Calculated properties

crystal; space group; observed; theory; lattice constant a [Å]; lattice constant c [Å]; density [g/cm³]; mean distance to the nearest neighbour [Å]; mean distance from Na to its 6 nearest neighbours [Å]
O3-NaCoO2; R-3m; a = 2.88, c = 15.58 Å (rhombohedral, ABCABC oxygen packing, powder); DFT-PBEsol; 2.890; 15.38; 5.099; 2.023; 2.314